Simulation summary

Formula	Space group	System	Functional	Remark	d(Mg–O) of the most stretched bond at tensile strain ε = 32.5% [angstrom]	d(Mg–O) of the most stretched bond at tensile strain ε = 35% [angstrom]	d(Mg–O) of the most stretched bond at tensile strain ε = 37.5% [angstrom]	d(Mg–O) of the most stretched bond at tensile strain ε = 40% [angstrom]
MgAl2O4	Fd-3m, cubic	spinel structure, in tension along [110], other stresses relaxed	r2SCAN	past the first instability in r2SCAN	2.448	2.510	2.572	2.634